Simulation summary

orthorhombic PtCuSbS2 in Cmc21 by r2SCAN → Cu 3d electron count per atom (filled states) 9.7, occupied Cu 3d band center relative to the Fermi level -2.23 eV, Pt 5d electron count per atom (filled states) 8.7, occupied Pt 5d band center relative to the Fermi level -4.61 eV, Sb 5s electron count per atom (filled states) 1.6, occupied Sb 5s band center relative to the Fermi level -10.32 eV
monoclinic Ir2La6O in P21/c by r2SCAN → La 5d electron count per atom (filled states) 2.1, occupied La 5d band center relative to the Fermi level -1.79 eV, La 4f electron count per atom (filled states) 0.2, occupied La 4f band center relative to the Fermi level -1.95 eV, Ir 5d electron count per atom (filled states) 7.9, occupied Ir 5d band center relative to the Fermi level -2.68 eV
CrFe2Zn in Cmm2 by r2SCAN → Cr 3d electron count per atom (filled states) 5.3, occupied Cr 3d band center relative to the Fermi level -2.01 eV, Fe 3d electron count per atom (filled states) 6.8, occupied Fe 3d band center relative to the Fermi level -2.60 eV, Zn 3d electron count per atom (filled states) 9.9, occupied Zn 3d band center relative to the Fermi level -7.74 eV
Rb3VCl6 in C2/c by r2SCAN+U+rVV10 → Rb 4p electron count per atom (filled states) 6.0, normalized first moment of the occupied Rb 4p projected density of states about the VBM -9.40 eV, V 3d electron count per atom (filled states) 3.4, normalized first moment of the occupied V 3d projected density of states about the VBM -1.78 eV, Cl 3p electron count per atom (filled states) 5.6, normalized first moment of the occupied Cl 3p projected density of states about the VBM -2.11 eV
monoclinic Pt2CoRb2S4 in C2/m by r2SCAN+rVV10 → S 3p electron count per atom (filled states) 4.7, normalized first moment of the occupied S 3p projected density of states about the VBM -4.15 eV
orthorhombic RuCoCr2 in Pmmm by r2SCAN → Cr 3d electron count per atom (filled states) 5.0, occupied Cr 3d band center relative to the Fermi level -2.41 eV, Co 3d electron count per atom (filled states) 7.6, occupied Co 3d band center relative to the Fermi level -2.80 eV, Ru 4d electron count per atom (filled states) 7.4, occupied Ru 4d band center relative to the Fermi level -3.15 eV
orthorhombic Ni4Mn in Immm by r2SCAN → Mn 3d electron count per atom (filled states) 5.7, occupied Mn 3d band center relative to the Fermi level -2.68 eV, Ni 3d electron count per atom (filled states) 8.8, occupied Ni 3d band center relative to the Fermi level -2.30 eV
tetragonal Zr3Te2 in I4/mmm by r2SCAN+rVV10 → Zr 4d electron count per atom (filled states) 3.1, occupied Zr 4d band center relative to the Fermi level -1.61 eV, Te 5s electron count per atom (filled states) 1.7, occupied Te 5s band center relative to the Fermi level -11.96 eV, Te 5p electron count per atom (filled states) 4.4, occupied Te 5p band center relative to the Fermi level -3.63 eV
trigonal NbTiInO6 in P-31c by r2SCAN → Nb 4d electron count per atom (filled states) 2.5, normalized first moment of the occupied Nb 4d projected density of states about the VBM -3.53 eV, O 2p electron count per atom (filled states) 4.9, normalized first moment of the occupied O 2p projected density of states about the VBM -2.14 eV
orthorhombic C2H5Cl3O in Pca21 by r2SCAN+rVV10 → Cl 3p electron count per atom (filled states) 5.1, normalized first moment of the occupied Cl 3p projected density of states about the VBM -2.24 eV
CaAgW2O8 in P-1 by r2SCAN → Ag 4d electron count per atom (filled states) 9.4, normalized first moment of the occupied Ag 4d projected density of states about the VBM -3.15 eV, W 5d electron count per atom (filled states) 3.1, normalized first moment of the occupied W 5d projected density of states about the VBM -4.89 eV, O 2p electron count per atom (filled states) 4.9, normalized first moment of the occupied O 2p projected density of states about the VBM -3.29 eV
orthorhombic PuK2F6 in Immm by r2SCAN+U → K 3p electron count per atom (filled states) 6.0, normalized first moment of the occupied K 3p projected density of states about the VBM -10.25 eV, Pu 6d electron count per atom (filled states) 1.1, normalized first moment of the occupied Pu 6d projected density of states about the VBM -3.54 eV, Pu 5f electron count per atom (filled states) 4.6, normalized first moment of the occupied Pu 5f projected density of states about the VBM -1.00 eV
monoclinic VH2P3O10 in P21/c by r2SCAN+U → V 3d electron count per atom (filled states) 3.0, normalized first moment of the occupied V 3d projected density of states about the VBM -2.27 eV, H 1s electron count per atom (filled states) 0.3, normalized first moment of the occupied H 1s projected density of states about the VBM -9.24 eV, P 3p electron count per atom (filled states) 1.0, normalized first moment of the occupied P 3p projected density of states about the VBM -7.23 eV
monoclinic Hf2Na5F13 in C2/m by r2SCAN → Hf 5d electron count per atom (filled states) 1.4, normalized first moment of the occupied Hf 5d projected density of states about the VBM -2.64 eV, F 2p electron count per atom (filled states) 5.6, normalized first moment of the occupied F 2p projected density of states about the VBM -1.44 eV
tetragonal Zn4Pd4Mg5 in I4/m by r2SCAN → Pd 4d electron count per atom (filled states) 9.7, occupied Pd 4d band center relative to the Fermi level -3.40 eV, Zn 3d electron count per atom (filled states) 10, occupied Zn 3d band center relative to the Fermi level -7.61 eV
rhombohedral GaScTl2I6 in R3 by r2SCAN+rVV10 → Tl 6s electron count per atom (filled states) 2.0, normalized first moment of the occupied Tl 6s projected density of states about the VBM -4.40 eV, Tl 6p electron count per atom (filled states) 0.9, Sc 3d electron count per atom (filled states) 1.6, Ga 4s electron count per atom (filled states) 1.9, normalized first moment of the occupied Ga 4s projected density of states about the VBM -3.40 eV
Pd5TeSe8 in Cm by r2SCAN → Pd 4d electron count per atom (filled states) 8.9, occupied Pd 4d band center relative to the Fermi level -3.64 eV, Te 5s electron count per atom (filled states) 1.9, occupied Te 5s band center relative to the Fermi level -11.01 eV, Te 5p electron count per atom (filled states) 3.9, occupied Te 5p band center relative to the Fermi level -2.53 eV
monoclinic CdPb2O2IBr in Cm by r2SCAN+rVV10 → Pb 6s electron count per atom (filled states) 1.8, normalized first moment of the occupied Pb 6s projected density of states about the VBM -6.07 eV, Pb 6p electron count per atom (filled states) 1.1, normalized first moment of the occupied Pb 6p projected density of states about the VBM -2.70 eV, Cd 4d electron count per atom (filled states) 9.9, normalized first moment of the occupied Cd 4d projected density of states about the VBM -7.56 eV
K2MgSi4O10 in P-1 by r2SCAN → K 3p electron count per atom (filled states) 6.0, normalized first moment of the occupied K 3p projected density of states about the VBM -11.26 eV, Si 3p electron count per atom (filled states) 0.9, normalized first moment of the occupied Si 3p projected density of states about the VBM -4.71 eV, O 2p electron count per atom (filled states) 5.2, normalized first moment of the occupied O 2p projected density of states about the VBM -2.74 eV
Sc(NH3)2Br3 in P-1 by r2SCAN+rVV10 → Br 4p electron count per atom (filled states) 5.5, normalized first moment of the occupied Br 4p projected density of states about the VBM -1.18 eV
orthorhombic Zn5AuAg in Imma by r2SCAN → Ag 4d electron count per atom (filled states) 9.9, occupied Ag 4d band center relative to the Fermi level -5.19 eV, Au 5d electron count per atom (filled states) 9.8, occupied Au 5d band center relative to the Fermi level -5.50 eV, Zn 3d electron count per atom (filled states) 10, occupied Zn 3d band center relative to the Fermi level -7.80 eV
monoclinic NpScBa2Se6 in P21/c by r2SCAN+rVV10 → Se 4p electron count per atom (filled states) 4.8, normalized first moment of the occupied Se 4p projected density of states about the VBM -1.80 eV
tetragonal Zn2PbCaF8 in I-4 by r2SCAN → Pb 6s electron count per atom (filled states) 1.9, normalized first moment of the occupied Pb 6s projected density of states about the VBM -3.99 eV, Pb 6p electron count per atom (filled states) 0.6, normalized first moment of the occupied Pb 6p projected density of states about the VBM -3.61 eV, Zn 3d electron count per atom (filled states) 9.9, normalized first moment of the occupied Zn 3d projected density of states about the VBM -3.57 eV
monoclinic NpU2Tl3S6 in C2/m by r2SCAN+rVV10 → Np 6d electron count per atom (filled states) 2.0, Np 5f electron count per atom (filled states) 4.2, normalized first moment of the occupied Np 5f projected density of states about the VBM -1.21 eV, S 3p electron count per atom (filled states) 4.5, normalized first moment of the occupied S 3p projected density of states about the VBM -4.00 eV